Simulation summary

Cu2CoTi3S8 (R-3m) by r2SCAN → local magnetic moment on Cu -0.04 μ_B, local magnetic moment on Co 0.71 μ_B, local magnetic moment on Ti 0.14 μ_B